According to r2SCAN+U, RbK2Mn2F7 in I4/mmm has a Rb phonon band center of 89 cm^-1, a K phonon band center of 116 cm^-1, a Mn phonon band center of 215 cm^-1 and a F phonon band center of 220 cm^-1. According to DFT (r2SCAN), MgSnTeO6 in P321, No. 150 has a 298 K rms displacement ⟨u_c²⟩^(1/2) of magnesium atoms of 0.076 Å, an rms thermal displacement of Mg atoms normal to the c axis at 298 K of 0.076 Å, a 298 K rms displacement ⟨u_c²⟩^(1/2) of tin atoms of 0.062 Å, an rms thermal displacement of Sn atoms normal to the c axis at 298 K of 0.056 Å, a 298 K rms displacement ⟨u_c²⟩^(1/2) of tellurium atoms of 0.059 Å and an rms thermal displacement of Te atoms normal to the c axis at 298 K of 0.051 Å.